Task: estimate the PET-OMAD-S (machine-learned potential) result for Ca4O3F2 (space group C2/m, no. 12).
Answer: volume 15.0 Å³ per atom

Task: estimate the PET-MAD-S 1.6 (machine-learned potential) result for Ga4Al3NP6 (space group R3m).
Answer: bulk modulus 89 GPa

Task: estimate the r2SCAN+D3(BJ)-ATM result for ScZn3InO6 (space group R3m, no. 160).
Answer: volume 12.4 Å³ per atom

Task: estimate the PBEsol result for W4Cu (space group I4/m, no. 87).
Answer: shear modulus (Hill average) 84.65 GPa, Young's modulus (Hill average) 230.7 GPa, elastic constant C11 405.1 GPa, elastic constant C12 183.2 GPa, elastic constant C13 239.5 GPa and elastic constant C33 391.6 GPa

Q: What does PBEsol give for MoNbW2C2 (space group Pm, no. 6)?
A: The density of states within about 0.2 eV of the Fermi level is 0.403 states/eV per atom, the shear modulus (Hill average) is 166.8 GPa, the Young's modulus (Hill average) is 421.5 GPa, the Drude plasma energy (mean over directions) is 5.667 eV, the resistivity times mean free path, ρλ (mean over directions) is 9.904 10⁻¹⁶ Ω m² and the Poisson's ratio (Hill average) is 0.264.

Task: estimate the r2SCAN result for AgNi2AlO4 (space group I-42m, no. 121) (at the lattice parameters of AgZn2AlO4).
Answer: net magnetic moment 0.50 μB per atom

Task: estimate the WC result for BaLaCuO4 (space group I4mm).
Answer: computed band gap 0.00 eV

Task: estimate the PET-OMAD-S (machine-learned potential) result for AlB2-type yttrium diboride.
Answer: elastic constant C44 153.9 GPa, Poisson's ratio (Hill average) 0.152, longitudinal speed of sound in a polycrystal 8.107 km/s, transverse speed of sound in a polycrystal 5.194 km/s and elastic Debye temperature 745.6 K

Q: What does PBEsol give for IGZO (InGaZnO4) (space group R3m, no. 160) (-0.75% strain applied along the [1-100] axis) (remark: doubtful)?
A: The mean electronic relative permittivity is 4.619 and the long-wavelength refractive index (mean over directions) is 2.149.
In experiments on unstrained InGaZnO4 (phase not stated), the electronic permittivity is 3.6.

Q: What does r2SCAN give for Zr2Co2BiSb (space group P-4m2, no. 115) (SL with (m, n) = (1, 1)) (remark: doubtful)?
A: The mean electron effective mass is 1.57 electron masses.

Q: What does LDA give for Ga7As6Sb (space group I-4m2)?
A: The computed band gap is 0.00 eV.

Task: estimate the PET-MAD-S 1.6 (machine-learned potential) result for KAlSiO4 (space group I-4, no. 82) (remark: without LO-TO splitting).
Answer: highest zone-center phonon frequency 1003 cm⁻¹

Task: estimate the PBEsol result for AuAlTe2 (space group I-42d).
Answer: lowest optical phonon at the zone centre (negative if imaginary) 22.74 cm⁻¹, mean lattice thermal conductivity at 300 K 0.668 W/(m K), lattice thermal conductivity across the c axis at 300 K 0.691 W/(m K), lattice thermal conductivity along the c axis at 300 K 0.622 W/(m K) and mean lattice thermal conductivity at 300 K with a single isotope of each element 0.669 W/(m K)

Q: What does r2SCAN give for Ga2AlNAs2 (space group Cm, no. 8)?
A: The formation energy is -0.46 eV per atom.

Q: What does EV93 give for CdHgZn2S4 (space group I-42m, no. 121)?
A: The hole mass (harmonic mean over directions) is 0.387 m_e.

Task: estimate the PBEsol result for Sr2P2O2S3 (space group C2/m, no. 12) (remark: doubtful).
Answer: mean electron effective mass 0.36 electron masses

Task: estimate the r2SCAN result for MgSnO3 (space group R3c).
Answer: shear modulus (Hill average) 99.87 GPa, Young's modulus (Hill average) 252.2 GPa, elastic constant C11 317.3 GPa, elastic constant C12 121.7 GPa and elastic constant C13 107.7 GPa

Q: What does r2SCAN+D3(BJ) give for Cu2HgSnTe4 (space group I-42m, no. 121) (shear strain of +1.5% between the [110] and [001] directions)?
A: The energy relative to the unstrained cell is 0.577 meV/atom and the shear stress is 0.416 GPa.

Task: estimate the optB88-vdW result for B2 ScRu.
Answer: density of states within about 0.4 eV of the Fermi level 0.865 states/eV per atom

Task: estimate the PBEsol result for NaLi2P (space group R3m, no. 160).
Answer: elastic constant C33 39.81 GPa, elastic constant C44 8.20 GPa, Poisson's ratio (Hill average) 0.204, longitudinal speed of sound in a polycrystal 5.886 km/s, transverse speed of sound in a polycrystal 3.590 km/s and elastic Debye temperature 441.0 K

Task: estimate the evGW0@r2SCAN result for Ge2C3 (space group C2/m).
Answer: computed band gap 1.10 eV

Task: estimate the HSE06+D3(BJ) result for BiAs3S2Te4 (space group R3m).
Answer: computed band gap 0.55 eV

Task: estimate the SG4 result for BaNiSn3 (space group I4mm, no. 107) ((001) biaxial strain, ε = +1%).
Answer: volume 25.0 Å³ per atom

Q: What does PBEsol give for Ag2Sb (space group C2/c, no. 15)?
A: The mean distance from the Sb site to its 12 nearest neighbours is 3.082 Å.